We ran r2SCAN on r2SCAN+rVV10 geometries on a C atom (in C7H20NSi, which has no bond to the surface; bonded to 2 H, C and N; one of 2 alike) of reacted SiMe3(NEt2) (turned into C7H20NSi (with H from the slab, with no bond to the surface)) on ruthenium (0001) bearing a complete H adlayer in the fcc positions (coverage 0.99 per nm²) (remark: other products may be lower; the hole is probably overscreened in this small cell) and found that its Q_Bader of C (final state, incl. core-hole charge) is -0.80 e and its change in adsorbate Bader electron population from the ground state to the core-hole state (overestimates electron transfer) is 0.36.
When a Ga dangling bond (backed by two As and one O) with added H near the interface of Al2O3 on Ga-terminated GaAs(001) (0.5 Å into the GaAs from interface 2, the lower cation-terminated (001) face of GaAs against Al2O3) is calculated with DFT (r2SCAN) (remark: one site in one model; a lower structure may be missing; not checked against measurements), the binding energy (positive if bound) relative to interstitial H 8.1 Å into the GaAs (Fermi level at the VBM of GaAs) is 1.38 eV, the binding energy (positive if bound) relative to interstitial H 8.1 Å into the GaAs (Fermi level at mid-gap of GaAs) is 2.24 eV and the binding energy (positive if bound) relative to interstitial H 8.1 Å into the GaAs (Fermi level at the CBM of GaAs) is 2.19 eV.
We ran rev-vdW-DF2//r2SCAN+rVV10 on the reaction O-TaCl4* + Si2H6 → O-TaHCl3* + SiH2(SiH3)Cl (ligand swap with a co-reactant; following O-H* + TaCl5 → O-TaCl4* + HCl; the grafted Ta is bonded to one O and one OH of the surface) on α-cristobalite SiO2(101) terminated by 4.9 non-geminal single silanol groups per nm² (1.63 nm² cell) (remark: not checked against measurements) and found that its binding energy before reaction (negative if bound) is -0.45 eV, its E(separated products) − E(separated reactants) is 0.63 eV, its reaction energy ΔE, separated reactants → separated products, at the most favorable site found is 0.50 eV, its product-complex energy relative to the separated reactants (products adsorbed, not yet desorbed) is 0.25 eV and its E_des of the gaseous product is 0.38 eV.
When HF adsorbed on Al-terminated Al3Ta(110) is calculated with r2SCAN+rVV10//rev-vdW-DF2 (remark: the same calculation in rev-vdW-DF2 missed its lab check on binding energies), the Gibbs adsorption energy within the harmonic approximation at 200 °C and 10 Pa is 0.60 eV, the Gibbs adsorption energy within the harmonic approximation at 300 °C and 10 Pa is 0.79 eV and the Gibbs adsorption energy within the harmonic approximation at 400 °C and 10 Pa is 0.97 eV.
We ran DFT (r2SCAN) on Si_Hf-N_i in baddeleyite-type hafnium(IV) oxide (charge +3) (remark: such values missed their lab check, which had only other elements) and found that its hafnium 4f initial-state core-level shift (CLS) in binding energy with respect to the pristine crystal, for the one atom with the lower value among 2 inequivalent types 3.4 Å from the center of the defect is 0.68 eV, its initial-state Hf 4f core-level binding energy shift relative to the pristine crystal for an atom 3.4 Å from the defect center (higher value of 2 inequivalent site types at that distance) is 0.93 eV, its ΔE_B(Hf 4f) relative to the perfect crystal (initial state, mean of 2 atoms 3.5 Å from the defect centre) is 0.48 eV and its ΔE_B(Hf 4f) relative to the perfect crystal (initial state, mean of 2 atoms 3.7 Å from the defect centre) is 0.51 eV.
We ran DFT (r2SCAN) on an O atom (bonded to 1 In, 1 Ga and 2 Zn at 1.95 to 2.22 Å) in amorphous InGaZnO4 (cooled at 3 K/ps) (defect-free, quenched sample 3) (remark: such values missed their lab check; a learned potential made the glass) and found that its ¹⁷O quadrupole coupling C_Q (eQV_zz/h) is 3.35 MHz and its EFG asymmetry parameter η is 0.43.
When atomic oxygen adsorbed on molybdenum (110) with (CH3)3CN preadsorbed at 1.7 per nm² (1.75 nm² cell) is calculated with r2SCAN+rVV10//rev-vdW-DF2 (remark: the same calculation in rev-vdW-DF2 missed its lab check on clean surfaces), the formation energy (reference species: H2O(g), H2(g)) is -2.01 eV.
When the decomposition of surface-bound SiH2SiH2 to 2 surface-bound SiH2 fragments on cobalt/silicon-terminated CoSi(100) is calculated with r2SCAN+rVV10//rev-vdW-DF2 (remark: not checked against measurements; the slab's lower magnetic state isn't used), the reaction energy for separately adsorbed reactants and products is 0.13 eV.
We ran PBEsol ΔSCF on r2SCAN+rVV10 geometries on a surface O atom (bonded to H and 2 Al, and to Al of the adsorbate; donating 2 H bonds to O; level with the adsorbate-free surface's top heavy atom) beside intact adsorbed AlMe on hydroxylated α-Al2O3(0001), with 15.3 bridging OH per nm² (coverage 0.73 per nm²) (remark: its lab check passed, but had no case like this; at best metastable, as a reacted form is lower; a bond of the surface opens) and found that its O 1s core ionization energy (relative to the vacuum level of the surface with no adsorbate, calibrated using one experimental peak) is 535.70 eV and its O 1s binding energy shift relative to the substrate peak is 1.36 eV.
We ran DD-RSH-CAM on Sb on Mo's site in 2H-MoSe2 (P63/mmc) (remark: a charge may not be stable; this method missed its lab check) and found that its highest stable defect charge state is 1 e and its minimum stable charge state is -2 e.
When a surface Si atom (bonded to 3 Si, and to O of the adsorbate; level with the adsorbate-free surface's top heavy atom) beside reacted hexafluoroacetylacetone (enol) (turned into C5H3F6O2 (with H from the slab, on Si)) on Si(100)-(2×1), with one H on each dimer atom (coverage 0.85 per nm²) is calculated with PBEsol ΔSCF on r2SCAN+rVV10 geometries (remark: its lab check passed, but had no case like this; other products may be lower), the Si 2p3/2 core ionization energy (relative to the vacuum level of the surface with no adsorbate, calibrated using one experimental peak) is 104.93 eV and the Si 2p3/2 binding energy shift relative to the substrate peak is 0.94 eV.
We ran r2SCAN on r2SCAN+rVV10 geometries on a polar o-phase (Pca21) Hf0.5Zr0.5O2 (111) film with 5 layers of metal ions and vacuum on both sides (polar axis c, Hf and Zr in alternate planes, with 1 × (O replaced by 2 Cl) on each face per 45 Å² cell) (remark: not checked against measurements; it may have no barrier to the lower form; only metastable) and found that its vacuum level offset ΔE_vac (positive polar face minus negative polar face) is -2.21 eV.
When Ge_N in aluminium nitride (net spin 2 μB at charge +1 and 1 μB at charge 0) is calculated with HISS (remark: this method missed its lab check), the transition level ε(+/0) measured from the VBM is 2.74 eV and the transition level ε(+/0) measured down from the CBM is 3.88 eV.
When ScAuGe (P6_3mc) is calculated with r2SCAN + Boltzmann transport with electron-phonon scattering (remark: this method missed its lab check; its Fermi surface is small, so slight doping could change this greatly), the electron-phonon resistivity at 295 K along [100] is 31.1 μΩ·cm, the c-axis phonon-limited resistivity at 295 K is 110 μΩ·cm, the 295 K lattice-scattering resistivity ρ_ph (harmonic mean over the three principal axes) is 40.9 μΩ·cm and the electron mean free path λ at 295 K, from the ρλ product and the phonon-limited resistivity is 36.1 nm.
We ran r2SCAN+rVV10//rev-vdW-DF2 on splitting of chemisorbed SiH2I2 into adsorbed SiH2I and an iodine adatom on Si-terminated CoSi2(111) (remark: not checked against measurements) and found that its reaction energy for separately adsorbed reactants and products is -1.57 eV.
When H transfer from adsorbed Hacac to the Rh(111) surface to form adsorbed acetylacetonate (Hacac: acetylacetone (enol), acac: acetylacetonate) is calculated with RPBE//rev-vdW-DF2, the saddle-point energy with respect to the gaseous reactant is 1.17 eV.
We ran ωB97M-V on the gas-phase reaction CH3NC(CH3)NCO → CH3NCCH2 + NHCO and found that its magnitude of the imaginary frequency at the transition state is 837 1/cm, its C–H distance in the transition state, breaking bond is 1.273 Å, its C–N distance in the transition state, breaking bond is 3.02 Å and its length of the forming N-H bond in the transition state is 1.44 Å.
When the surface reaction SiH3N(C(CH3)(NCH3))(CH3)(ads) → SiH2N(C(CH3)(NCH3))(CH3)(ads) + H(ads) on NiSi(111) (Ni/Si termination) is calculated with harmonic transition-state theory on rev-vdW-DF2 (remark: this method missed its lab check on barriers; the barrier may be too low, as DFT didn't follow the whole path; it probably has a faster way to split), the log10 of the forward rate constant in s⁻¹ at 200 °C is 12.6, the log10 of the forward rate constant in s⁻¹ at 300 °C is 12.7, the log10 of the forward rate constant in s⁻¹ at 400 °C is 12.8, the log10 of the reverse rate coefficient in s⁻¹ per surface site at 300 °C, for unit coverages of the reacting species is 5.8 and the log10 of the reactive sticking coefficient at 300 °C is 0.0.
When the reaction Ti(cyclo[CCHCHCHCH])(CH3)2(Cp)* → Ti(CH3)2(Cp)* + cyclo[CCHCHCHCH]* on N/Ti-terminated TiN(100) is calculated with optB88-vdW//rev-vdW-DF2 (remark: this method puts whole depositions too far uphill), the reaction energy for separately adsorbed reactants and products is 0.14 eV.
When the reaction Mo(CO)6 → Mo(CO)5* + CO* at a full inhibitor layer of 1,2,4-triazole (bound by triazole → C2H3N3*; 2.7 per nm²) on clean (110) facet of W (1.48 nm² cell) is calculated with optB88-vdW//r2SCAN+rVV10 (remark: not checked against measurements), the ΔE_rxn (separated reactants → adsorbed products) is -1.66 eV.
When As_N-Vac_Ga in gallium mononitride (net spin 1 μB at charge 0 and 0 μB at charge -1) is calculated with DD-r2SCAN (remark: the same atoms are lower as another defect; it has rearranged away from the named sites; the carrier changes its orbital on the way; one vibration describes it poorly; one charge is never the lowest (negative U); from an extrapolated curve; such barriers missed their lab check, and real ones can be far lower), the classical electron trapping barrier from configuration-coordinate potential energy curves, defect charge 0 before capture is 1.01 eV.
We ran r2SCAN+rVV10 on the reaction N-H* + MoOF4 → N-MoOF3* + HF on a-Si3N4 with 4.3 NH2/nm² and 4.3 NH/nm² (1.16 nm² cell) (remark: not checked against measurements; its edge-sharing tetrahedra may be unusually reactive; one patch of a glass that a learned potential made; the slab has a lower form) and found that its ΔE_rxn (separated reactants → adsorbed products) is -0.92 eV, its E(separated products) − E(separated reactants) is -0.35 eV, its reaction energy including product desorption, relative to the separated reactants, with the surface annealed is -0.56 eV and its product desorption energy is 0.57 eV.
We ran rev-vdW-DF2//r2SCAN+rVV10 on the reaction Ga(OCH3)* + CH3OH(g) → Ga(OCH3)2* + H* (on O) at a top Ga atom (originally bonded to 3 O) on bare β-Ga2O3(010) (1.37 nm² cell) (remark: not checked against measurements; the surface is metastable, as it has a lower form) and found that its ligand-uptake reaction energy is -2.40 eV.
When the reaction cyclo[CCH(O)CHCH2CHCH]* → cyclo[CCH(O)CHCHCHCH]* + H* on Ir(211) is calculated with harmonic transition-state theory on RPBE//rev-vdW-DF2, the log10 of the forward rate constant in s⁻¹ at 200 °C is 7.8, the log10 of the forward rate constant in s⁻¹ at 300 °C is 8.8, the log10 of the forward rate constant in s⁻¹ at 400 °C is 9.5 and the log10 of the reverse rate coefficient in s⁻¹ per surface site at 300 °C, for unit coverages of the reacting species is 2.9.